Calculated properties

reaction 1/3 [CuCl]3(g) + 1/2 HCHO(g) → Cu(s) + 1/2 CO(g) + HCl(g) | CCSD(T) with measured sublimation enthalpies | reaction enthalpy at 298 K: 0.09 eV
reaction Ir(hfac)(CO)2(g) + 1/2 N2H4(g) → Ir(s) + 2 CF3CHO(g) + HCN(g) + 2 CO(g), hfac: hexafluoroacetylacetonate | CCSD(T) with measured sublimation enthalpies | reaction enthalpy at 298 K: 2.16 eV